Computed values

## clean Ru(0001) surface, C atom (bonded to H, 2 C and Ru, and to Ru of the surface) of intact adsorbed RuCp2, adsorbed at a surface density of 0.99 × 10¹⁴ per cm²
r²SCAN ΔSCF on r²SCAN+rVV10 geometries results
remark: its lab check passed, but had no case like this; partly dissociated, with a bond stretched by over 18%
C 1s binding energy (referenced to the Fermi level, calibrated to one measured line): 284.26 eV

## bare Ir(111), C atom (in C2H5Ga; bonded to 3 H and C) of reacted GaEt3 (split into C2H5Ga (on Ir) and 2 × C2H5 (on Ir)), coverage 0.98 per nm²
r²SCAN ΔSCF on r²SCAN+rVV10 geometries results
remark: its lab check passed, but had no case like this; other products may be lower; a charge-transfer final state, so the main line may lie higher
C 1s binding energy (referenced to the Fermi level, calibrated to one measured line): 284.46 eV

## hydroxylated monoclinic HfO2(-111), with 2.3 terminal OH and 2.3 bridging OH per nm², C atom (bonded to O and Co; one of 6 alike) of intact adsorbed dicobalt hexacarbonyl tert-butylacetylene, coverage 0.76 per nm²
HSE06 ΔSCF on r²SCAN+rVV10 geometries results
remark: its lab check passed, but had no case like this; less sure, as electrons probably drifted into a level that the hole pulls down
C 1s BE (vs. E_vac of the adsorbate-free surface, one-point calibration to experiment): 293.55 eV

## α-cristobalite SiO₂(101) surface with 4.9 single silanol groups per nm², C atom (in C4H12NO3Si; bonded to H, N, O and C) of the adsorbed product of the step O-SiH2(NEt2)* + O3 → O-SiH2(NEtCHMe-OOOH)* (earlier: SiH2(NEt2)2 binds at O-H and loses NEt2 as HNEt2), adsorbed at a surface density of 0.61 × 10¹⁴ per cm²
HSE06 ΔSCF on r²SCAN+rVV10 geometries results
remark: its lab check passed, but had no case like this; the product may have lower forms
C 1s BE (vs. E_vac of the adsorbate-free surface, one-point calibration to experiment): 293.22 eV

## β-Si₃N₄(0001) termination carrying 6.0 NH₂ + 6.0 NH per nm², C atom (in a molecule with no bond to the surface; bonded to 3 H and N; one of 6 alike) of intact adsorbed SiH(NMe2)3, adsorbed at a surface density of 0.67 × 10¹⁴ per cm²
HSE06 ΔSCF on r²SCAN+rVV10 geometries results
remark: its lab check passed, but had no case like this
C 1s BE (vs. E_vac of the adsorbate-free surface, one-point calibration to experiment): 290.14 eV

## clean Al(111) surface, C atom (in CO; bonded to O, and to 3 Al of the surface) of the adsorbed product of the step Co(C5H5)(CO)* → Co(C5H5)* + CO* (earlier: CoCp(CO)2 dissociates at its bond to CO), adsorbed at a surface density of 0.91 × 10¹⁴ per cm²
r²SCAN ΔSCF on r²SCAN+rVV10 geometries results
remark: its lab check passed, but had no case like this; the product may have lower forms
C 1s binding energy (referenced to the Fermi level, calibrated to one measured line): 284.49 eV

## fluorinated wurtzite ZnO(101̄0) with 11.9 F per nm², C atom (in C5H7O2; bonded to O and 2 C; one of 2 alike) of reacted acetylacetone (enol) (split into C5H7O2 (on Zn) and H (on O)), adsorbed at a surface density of 0.75 × 10¹⁴ per cm²
PBEsol ΔSCF on r²SCAN+rVV10 geometries results
remark: its lab check passed, but had no case like this; the surface is metastable, as it has a lower form; other products may be lower
C 1s BE (vs. E_vac of the adsorbate-free surface, one-point calibration to experiment): 292.90 eV

## amorphous Al₂O₃ bearing 7.2 OH groups per square nanometer, C atom (in C12H33N4Zr; bonded to 3 H and N; one of 4 alike) of reacted Zr(NEtMe)4 (turned into C12H33N4Zr (with H from the slab, on O)), adsorbed at a surface density of 0.45 × 10¹⁴ per cm²
PBEsol ΔSCF on r²SCAN+rVV10 geometries results
remark: its lab check passed, but had no case like this; one small patch, and a learned potential made the glass; the surface is metastable, as it has a lower form; other products may be lower
C 1s BE (vs. E_vac of the adsorbate-free surface, one-point calibration to experiment): 290.78 eV

## bare Pt(111), C atom (in C5MoO5; bonded to O and Mo) of reacted Mo(CO)6 (split into C5MoO5 (on Pt) and CO (on Pt)), coverage 0.94 per nm²
r²SCAN ΔSCF on r²SCAN+rVV10 geometries results
remark: its lab check passed, but had no case like this; other products may be lower; a charge-transfer final state, so the main line may lie higher
C 1s binding energy (referenced to the Fermi level, calibrated to one measured line): 285.82 eV

## Mo(110)-(2×1) with 0.5 ML of O in threefold hollow sites, C atom (in C13H17HfO; bonded to H, 2 C and Hf; one of 8 alike) of reacted Hf(MeCp)2Me(OMe) (split into C13H17HfO (on Mo and O) and CH3 (on Mo)), adsorbed at a surface density of 0.55 × 10¹⁴ per cm²
RPBE ΔSCF on r²SCAN+rVV10 geometries results
remark: its lab check passed, but had no case like this; other products may be lower
C 1s binding energy (referenced to the Fermi level, calibrated to one measured line): 284.56 eV

## hydroxylated monoclinic ZrO₂(001) surface (7.5 bridging OH/nm²), C atom (in C9H17N2Zr; bonded to 3 H and N; C-N 1.45 Å; one of 2 alike) of the adsorbed product of the step O-H* + ZrCp(NMe2)3 → O-Zr(C5H5)(NMe2)2* + HNMe2, adsorbed at a surface density of 0.93 × 10¹⁴ per cm²
HSE06 ΔSCF on r²SCAN+rVV10 geometries results
remark: its lab check passed, but had no case like this; the product may have lower forms
C 1s BE (vs. E_vac of the adsorbate-free surface, one-point calibration to experiment): 289.80 eV

## hydroxylated anatase TiO2(001), with 4.7 terminal OH per nm², C atom (in C8H19O3Ti; bonded to O and 3 C; one of 2 alike) of the adsorbed product of the step O-Ti(OtBu)3* + H2O → O-Ti(OH)(OtBu)2* + tBuOH (earlier: Ti(OtBu)4 binds at O-H and loses OtBu as tBuOH), coverage 0.78 per nm²
r²SCAN ΔSCF on r²SCAN+rVV10 geometries results
remark: its lab check passed, but had no case like this; the real surface's full reconstruction is left out; the product may have lower forms
C 1s BE (vs. E_vac of the adsorbate-free surface, one-point calibration to experiment): 291.91 eV

## bare CoSi2(111), ending in a Si-Co-Si trilayer, C atom (bonded to 3 H and N; one of 2 alike) of intact adsorbed SiH3(NMe2), coverage 0.91 per nm²
RPBE ΔSCF on r²SCAN+rVV10 geometries results
remark: its lab check passed, but had no case like this; at best metastable, as a reacted form is lower
C 1s binding energy (referenced to the Fermi level, calibrated to one measured line): 285.78 eV

## clean Ta(110) surface, C atom (in C2H6N; bonded to 3 H and N; one of 2 alike) of the adsorbed product of the step Hf(NMe2)4 → Hf(NMe2)3* + NMe2*, adsorbed at a surface density of 0.81 × 10¹⁴ per cm²
PBEsol ΔSCF on r²SCAN+rVV10 geometries results
remark: its lab check passed, but had no case like this; the product may have lower forms
C 1s binding energy (referenced to the Fermi level, calibrated to one measured line): 285.39 eV

## clean TiN(100), C atom (bonded to H, 2 C and Co) of intact adsorbed CoCp(CO)2, adsorbed at a surface density of 0.86 × 10¹⁴ per cm²
PBEsol ΔSCF on r²SCAN+rVV10 geometries results
remark: its lab check passed, but had no case like this; partly dissociated, with a bond stretched by over 18%
C 1s binding energy (referenced to the Fermi level, calibrated to one measured line): 284.53 eV

## bare diamond(100), with symmetric dimers (2×1), surface C atom (bonded to 3 C, and to Al of the adsorbate; 0.1 Å above the adsorbate-free surface's top heavy atom) beside reacted AlMe2Cl (split into CH2AlCl (on C), CH3 (on C) and H (on C)), coverage 0.99 per nm²
PBEsol ΔSCF on r²SCAN+rVV10 geometries results
remark: its lab check passed, but had no case like this; other products may be lower
C 1s BE (vs. E_vac of the adsorbate-free surface, one-point calibration to experiment): 289.68 eV
C 1s BE shift from the substrate signal: -1.38 eV

## clean Cu(100) surface, C atom (bonded to H and 2 C, and to Cu of the surface; one of 5 alike) of intact adsorbed aniline, adsorbed at a surface density of 0.99 × 10¹⁴ per cm²
PBEsol ΔSCF on r²SCAN+rVV10 geometries results
remark: its lab check passed, but had no case like this
C 1s binding energy (referenced to the Fermi level, calibrated to one measured line): 284.78 eV

## bare Cu2O(111), C atom (in C13H17HfO; bonded to H, 2 C and Hf; one of 8 alike) of reacted Hf(MeCp)2Me(OMe) (split into C13H17HfO (on O) and CH3 (on Cu)), coverage 0.81 per nm²
HSE06 ΔSCF on r²SCAN+rVV10 geometries results
remark: its lab check passed, but had no case like this; another termination may be more stable; the surface is metastable, as it has a lower form; includes a rearrangement of the slab; other products may be lower
C 1s BE (vs. E_vac of the adsorbate-free surface, one-point calibration to experiment): 289.91 eV

## bare θ-TaN(0001), ending in Ta, C atom (in C4H12NSi; bonded to 3 H and Si, and to Ta of the surface) of reacted SiMe3(NMe2) (split into C4H12NSi (on Ta), CH2 (on Ta) and H (on Ta)), coverage 1.12 per nm²
r²SCAN ΔSCF on r²SCAN+rVV10 geometries results
remark: its lab check passed, but had no case like this; the surface is metastable, as it has a lower form; other products may be lower
C 1s binding energy (referenced to the Fermi level, calibrated to one measured line): 283.87 eV

## bare Si(111), with adatoms and rest atoms (2×2), C atom (bonded to 2 C and N) of intact adsorbed aniline, coverage 0.65 per nm²
HSE06 ΔSCF on r²SCAN+rVV10 geometries results
remark: the real surface's full reconstruction is left out
C 1s BE (vs. E_vac of the adsorbate-free surface, one-point calibration to experiment): 290.13 eV

## clean AlN(101̄0), C atom (in C2H6N; bonded to 3 H and N; C-N 1.46 Å) of reacted Sn(NMe2)4 (split into C4H12N2Sn (on Al and N), C2H6N (on Al and N) and C2H6N (on Al)), adsorbed at a surface density of 0.59 × 10¹⁴ per cm²
HSE06 ΔSCF on r²SCAN+rVV10 geometries results
remark: its lab check passed, but had no case like this; other products may be lower
C 1s BE (vs. E_vac of the adsorbate-free surface, one-point calibration to experiment): 290.07 eV

## bare C54-phase TiSi₂(001), C atom (in C9H17N2Zr; bonded to H, 2 C and Zr; one of 5 alike) of reacted ZrCp(NMe2)3 (split into C9H17N2Zr (on Si and Ti) and C2H6N (on Ti)), adsorbed at a surface density of 0.64 × 10¹⁴ per cm²
r²SCAN ΔSCF on r²SCAN+rVV10 geometries results
remark: its lab check passed, but had no case like this; the thin slab distorts; the surface is metastable, as it has a lower form; other products may be lower; a charge-transfer final state, so the main line may lie higher
C 1s binding energy (referenced to the Fermi level, calibrated to one measured line): 284.89 eV

## clean Pd(111) surface, C atom (in C6H18N3Si; bonded to 3 H and N; 4.7 Å above the adsorbate-free surface's top heavy atom; one of 5 alike) of reacted SiH(NMe2)3 (split into C6H18N3Si (on Pd) and H (on Pd)), adsorbed at a surface density of 0.95 × 10¹⁴ per cm²
PBEsol ΔSCF on r²SCAN+rVV10 geometries results
remark: its lab check passed, but had no case like this; other products may be lower; the hole is probably overscreened in this small cell; a charge-transfer final state, so the main line may lie higher
C 1s binding energy (referenced to the Fermi level, calibrated to one measured line): 286.00 eV